DFT results

We ran DFT-LDA on SrLaAg₂Sb₂ [P3̄m1, no. 164] (remark: doubtful: it includes the strain energy of another functional's geometry) and found that its heat of formation is -0.75 eV per atom. When WPtAu [P4/nmm] is calculated with rev-vdW-DF2 (remark: doubtful: it includes the strain energy of another functional's geometry), the heat of formation is -0.12 eV per atom. When Cd5HgSe3Te3 [P3m1] is calculated with r2SCAN+D4, the heat of formation is -0.55 eV per atom. We ran SCAN+rVV10 on Hf₃CuAl₃Si₂ [P6̄2m, no. 189] and found that its heat of formation is -0.58 eV per atom.